DFT results

Na₆TeO₆ [No. 14]; DFT (r2SCAN); shear modulus: 42 GPa; Young's modulus: 105 GPa
AlGeTe (0001) surface [No. 166]; r2SCAN+rVV10; surface energy: 0.1 J/m2